We ran LDA on Gd/F co-substituted tetragonal ZrO2 of space group P42/nmc, with Gd on 3.12% of cation sites and F on 1.56% of anion sites (stress-free, Zr31GdO63F SQS supercell, one configuration) (remark: the same calculation in r2SCAN+rVV10 missed its lab check) and found that its mean static dielectric constant at fixed strain is 40.1, its smallest principal value of εr^S (static) is 20.5, its intermediate principal value of the clamped static dielectric tensor is 48.8 and its ε_max^S (static, largest principal value) is 51.0.

When the gas-phase dissociative electron attachment e⁻ + MoOCl(OMe) → MoCl(OMe) + O⁻ is calculated with ωB97M-V//ωB97X-D3(BJ) (remark: not checked against measurements), the minimum energy thermochemically required for the reaction at 0 K is 5.14 eV.

When the band of the umbrella of SiH3 bonded to Si (one mode per cell) at the reacting site after the step SiH4(g) → SiH3* + H* (at the two atoms of one dimer (bare Si and bare Si)) on clean Si0.5Ge0.5(001)-2×1 (in-plane cell area of 2.5 nm²) is calculated with r2SCAN+rVV10 (remark: the product may have lower forms), the harmonic wavenumber is 858 cm⁻¹ and the vibrational wavenumber in the harmonic approximation with hydrogen exchanged for deuterium is 639 cm⁻¹.

When Ba-substituted polar orthorhombic ZrO2 with Ba on 3.12% of cation sites and 1.56% of the O sites vacant to compensate it (Zr31BaO63 SQS (one configuration), (001) film, in-plane strain -3% biaxial, single domain, long axis labelled 1, polarization axis labelled 3 with its sense taken from the fluorite parent) is calculated with LDA (remark: not checked against measurements), the stiffness coefficient C44 is 87 GPa, the stiffness coefficient C55 is 97 GPa and the stiffness coefficient C66 is 138 GPa.

When the aqueous cleavage of the Si-N bond of Si(NHSiH3)3-NH2 (a cluster model of silicon nitride) by water (helped by F⁻) (3 further explicit waters, etchant at 1 mol/L, associative path) is calculated with PBE0-D3(BJ)/SMD//B3LYP-D4 (remark: this method missed its lab check; the change with temperature is unreliable; ωB97M-V's Si-N barriers are far below those from measured etch rates), the common logarithm of the transition-state theory (TST) rate per bond per second in 1 molar etchant at 80 °C is -3.7.

We ran rev-vdW-DF2 on 2L-HfS2 (antiparallel, AbC AcB → AbC BaC sliding) (-4% equibiaxial strain, bottom-up stacking notation, uppercase anions) (remark: the same calculation in r2SCAN+rVV10 missed its lab check; sensitive to the choice of valence shells) and found that its shear domain wall width (Frenkel-Kontorova model) is 4.91 nm.

We ran rev-vdW-DF2 on SiH3SiH2SiH2* → SiH3SiH2* + SiH2* on Ni-terminated δ-Ni2Si(100) (lattice parameters b < a < c) (remark: this method missed its lab check; an adsorbate has partly split; only an estimate, as no saddle converged) and found that its forward activation barrier from the adsorbed reactant is 0.64 eV.

When surface decomposition of CH2OH* to HCHO* + H* on the Si termination of tetragonal-phase WSi2(112) is calculated with rev-vdW-DF2 (remark: this method missed its lab check), the forward activation barrier from the adsorbed reactant is 0.77 eV.

When the 180° domain wall on (010) in polar orthorhombic (Pca21) Hf0.5Zr0.5O2 (with the tetragonal pattern reversed and the polar layers in register, which is locally Pbca, cations ordered in planes that alternate along c, at +2% biaxial strain across the polar axis) is calculated with r2SCAN+rVV10 (remark: not checked against measurements), the computed Eg (of a single domain, on the supercell's k-mesh) is 4.49 eV, the computed Eg (with the walls, on the supercell's k-mesh) is 4.40 eV, the upward shift of the valence band top from its single-domain position is -0.01 eV and the ΔE_CBM (vs. single domain) is -0.09 eV.

When the gas-phase reaction B(NHMe)3 → BH(NHMe)2 + HN=CH2 is calculated with ωB97M(2)//PBE0-D3(BJ) (remark: not checked against measurements), the reaction enthalpy at 298 K is 174.8 kJ/mol.

When the aqueous cleavage of the Si-F bond of Si(OSiH3)3-F (a cluster model of fluorinated SiO2) by water (associative mechanism, in pure water, 3 extra water molecules treated explicitly) is calculated with ωB97M-V/SMD//B3LYP-D4 (remark: this method missed its lab check), the Gibbs energy of the fourth transition state relative to the separated reactants (Si-F breaks and 2 H transfers, 25 °C) is 66.2 kJ/mol and the relative Gibbs energy of the post-reaction complex (25 °C, separated reactants as zero) is 35.7 kJ/mol.

We ran scalar-relativistic r2SCAN on the S–Sb pair (neutral atoms, isolated) (lowest-lying state found, unrestricted orbitals) and found that its net number of unpaired spins at a separation of 2 Å is 1 and its net number of unpaired spins at a separation of 2.2 Å is 1.

When ion-pair production in the gas phase (e + C3F3 → CF⁺ + CF2C⁻ + e) (parent molecule: trifluoropropargyl radical) is calculated with CCSD(T)//ωB97X-D3(BJ) (remark: not checked against measurements), the minimum energy thermochemically required for the reaction at 0 K is 11.97 eV.

When the reaction O-H* + Mo(C6H6)2 → O-Mo(C6H6)(C6H6·H)* on a-WO3 with 4.1 OH/nm² (W native oxide model) (A = 1.46 nm² per cell) is calculated with optB88-vdW//r2SCAN+rVV10 (remark: not checked against measurements; a structure isn't fully relaxed; one patch of a glass that a learned potential made), the adsorbed-product state energy with respect to the isolated reactants is -1.29 eV.

We ran r2SCAN with semicore states on an O atom (bonded to 3 Ga at 1.86 to 1.94 Å) in indium gallium oxide (amorphous, 1 In per 2 Ga) (undefected host, quenched structure no. 2) (remark: such values missed their lab check; a learned potential made the glass) and found that its NQCC C_Q for ¹⁷O is 5.28 MHz.

When gaseous C2F6 (name: hexafluoroethane) is calculated with ωB97X-D3(BJ), the Hirshfeld charge on each F atom is -0.06 e and the Hirshfeld charge on each C atom is 0.19 e.

We ran r2SCAN+rVV10 on Ti-substituted HfO2 with the tetragonal P42/nmc structure and an Ti cation fraction of 6.25% (in-plane cell vectors of the polar phase's (001) plane scaled by -3% biaxial strain, own orientation of lowest energy, one special quasi-random Hf30Ti2O64 cell) (remark: the tetragonal cell is distorted, and is tetragonal only on average) and found that its effective coordination number of Ti is 4.8, its average bond length lav of Ti is 1.898 Å, its effective coordination number of Hf is 6.4, its average bond length lav of Hf is 2.102 Å, its effective coordination number of O is 3.1 and its average bond length lav of O is 2.088 Å.

When a shorted FeCAP made of (001)-oriented Pca21 HfO2 and Cu(111) electrodes (sharp-interface monodomain model, 8 cation planes, fcc Cu strained to the film's in-plane cell, cubic fluorite reference for P) is calculated with PBEsol on r2SCAN+rVV10 geometries (remark: the same calculation in r2SCAN+rVV10 missed its lab check; the electrode is strained by up to 5.3%; includes any change in the interface's bonding), the change in electron Schottky barrier height on polarization reversal (P away from minus toward the electrode) is -0.22 eV.

We ran PBEsol on fluorite-type PtAl2 (Fm-3m) and found that its unit-cell parameter a is 5.8964 Å. When PtAl2 (Fm-3m) is measured, a = 5.92 Å (cF12).

When a Ga atom (bonded to 5 O; 2.86 Å from the defect) at interstitial H (charge +1; as a hydroxyl; nearest metals Zn at 2.2 Å, In at 2.6 Å, Ga at 2.7 Å, In at 2.8 Å and Ga at 2.9 Å) in non-crystalline InGaZnO4 is calculated with HSE06 on r2SCAN geometries (remark: such values missed their lab check; a learned potential made the glass), the C_Q (e²qQ/h) of ⁷¹Ga is -12.0 MHz.

When a surface O atom (bonded to 3 Ti, and to Hf of the adsorbate; 0.2 Å above the adsorbate-free surface's top heavy atom) beside intact adsorbed HfI4 on O/TiN(111) (1 ML in bulk-continuation N sites, 1/3 of the O present as OH) (coverage = 1.08/nm2) is calculated with r2SCAN ΔSCF on r2SCAN+rVV10 geometries (remark: its lab check passed, but had no case like this; an idealized termination), the O 1s core-level binding energy relative to EF (calibrated against one experimental peak) is 531.37 eV.

We ran rev-vdW-DF2 on the reaction Al(CH3)3F* + MoO2F* → Al(CH3)2F* + MoO2(CH3)F* on Mo(110) (remark: this method puts whole depositions too far uphill; a pose with a barely broken bond is lower) and found that its ΔrE for separately adsorbed species is -0.53 eV.

When the first transition state in the aqueous cleavage of the B-O bond of B(OH)2-OPO(OH)2 (a cluster model of borophosphosilicate glass) by HF2⁻ (3 further explicit waters, etchant at 1 mol/L, associative path; at this point: B-F forms and H transfer) is calculated with B3LYP-D4/C-PCM, the distance between the central B and the leaving O is 1.416 Å, the unsigned wavenumber of the imaginary mode is 323 cm⁻¹, the interatomic distance r(B-F) for the developing bond is 2.044 Å and the angle between the incoming and leaving groups at the reaction center is 96 deg.

We ran HSE06 ΔSCF on r2SCAN+rVV10 geometries on an O atom (bonded to C, and to Al of the surface; accepting an H bond from O) of intact adsorbed acetylacetone (enol) on amorphous Al2O3 with 7.2 OH per nm² (coverage 0.90 per nm²) (remark: not checked against measurements; one small patch, and a learned potential made the glass; the surface is metastable, as it has a lower form) and found that its O 1s binding energy shift relative to O bonded to C in gas-phase acetylacetone is 0.77 eV.

We ran binary-encounter-Bethe (BEB) theory on Hartree-Fock orbitals with an ωB97M-V threshold on gaseous TaO2H (name: hydridodioxotantalum) (remark: not checked against measurements; Hartree-Fock's electronic state may differ from DFT's) and found that its electron-impact ionization rate constant (Maxwellian EEDF, Te = 2 eV) is 1.1e-16 m³/s, its electron-impact ionization rate constant (Maxwellian EEDF, Te = 3 eV) is 1.1e-15 m³/s, its electron-impact ionization rate constant (Maxwellian EEDF, Te = 5 eV) is 8.6e-15 m³/s and its electron-impact ionization rate constant (Maxwellian EEDF, Te = 10 eV) is 4.8e-14 m³/s.

When Ti-alloyed polar Pca2₁ HfO2 with Ti on 12.5% of cation sites (stress-free, one Hf28Ti4O64 SQS, homogeneous ferroelectric reversal along the tetragonal-mediated path) is calculated with r2SCAN (remark: the same calculation in r2SCAN+rVV10 missed its lab check; the tetragonal structure is distorted; real films switch at far lower fields), the intrinsic switching field from the maximum slope of the energy path, forward is 11.2 MV/cm and the homogeneous-switching coercive field from the path's steepest slope, backward is 14.1 MV/cm.

We ran r2SCAN+rVV10//rev-vdW-DF2 on C2H6 on W(110) (remark: the same calculation in rev-vdW-DF2 missed its lab check) and found that its energy of adsorption (negative = exothermic) is -0.32 eV and its formation energy ΔEf with respect to gaseous CH4 and H2 is 0.49 eV.

When an H atom (of a hydroxyl; nearest O at 1.065 and 1.36 Å; its O has In at 2.15 Å (which has 6 O), In at 2.24 Å (5 O), In at 2.36 Å (6 O)) at interstitial H (charge +1; as a hydroxyl; nearest metals In at 2.6 Å, In at 2.6 Å, In at 2.7 Å, In at 2.8 Å and In at 2.8 Å) in indium zinc oxide (amorphous, 1 In per 1 Zn) is calculated with r2SCAN (remark: such values missed their lab check, which had only other elements; a learned potential made the glass; includes a lasting rearrangement of the glass), the ²H quadrupole coupling C_Q (eQV_zz/h) is 0.087 MHz and the EFG asymmetry parameter η is 0.03.

We ran r2SCAN-D4//ωB97X-D3(BJ) on the gas-phase dissociative ionization e⁻ + Ti(SiCl3)Cl3 → TiCl3⁺ + SiCl3 + 2 e⁻ (remark: not checked against measurements) and found that its minimum energy thermochemically required for the reaction at 0 K is 10.46 eV.

We ran B3LYP-D4/C-PCM with no outer waters on aqueous [VO(C2HO4)(OH)(H2O)2]⁺ (distorted octahedral, singlet, ligand bound by 2 carboxyl O, protonated at carboxyl O; ligand, in any protonation state: oxalate) and found that its shortest V–O bond distance to the ligand's carboxyl O is 1.924 Å, its longest V–O(carboxyl) bond length is 2.126 Å, its V–O_oxo distance is 1.561 Å, its bond length R(V–OH) is 1.749 Å, its length of the shortest V–OH₂ bond is 2.012 Å and its d_max(V–OH2) is 2.284 Å.

We ran detailed balance with unit sticking on r2SCAN+rVV10//rev-vdW-DF2 on Rh(acac)3 adsorbed on Al/Rh-terminated RhAl(110) (acac: acetylacetonate) (remark: the same calculation in rev-vdW-DF2 missed its lab check on binding energies) and found that its log10 of the thermal desorption rate constant k_des in s⁻¹ at 200 °C is 6.4, its log10 of the thermal desorption rate constant k_des in s⁻¹ at 300 °C is 9.0 and its log10 of the thermal desorption rate constant k_des in s⁻¹ at 400 °C is 10.7.

We ran PBE0-D3(BJ)//ωB97X-D3(BJ) on ion-pair production in the gas phase (e + Ru(CO)2(PH3) → CO⁺ + Ru(CO)(PH3)⁻ + e) (remark: not checked against measurements) and found that its minimum energy thermochemically required for the reaction at 0 K is 15.02 eV.